Calculated properties

compound & symmetry & functional & remark & energy of mixing from MgPd2Zn and MgAu2Zn in the I4/mmm structure [meV/atom] \\
\hline
Zn$_{3}$Au$_{4}$Pd$_{2}$Mg$_{3}$ & Imm2, no. 44 & DFT-HSE06 & doubtful: the cell and its end members may not have kept one structure & 4.983 \\